DFT results

| compound | case | functional | remark | isotropic ⁵³Cr hyperfine coupling a [MHz] | axial ⁵³Cr hyperfine coupling b (A∥ = a + 2b) [MHz] |
|---|---|---|---|---|---|
| GaP | chromium-on-gallium substitution (Cr(Ga)), charge -2, spin 5/2, about Td symmetry, nucleus: Cr with 4 P at 2.40 Å, part of the defect and with the most spin | r2SCAN on HSE06 geometries | transition-metal guests' couplings missed their lab check; the orbital term is left out, and may be large; in a test radical the isotropic part was over 25% off the all-electron value | 6.07 | 0.00 |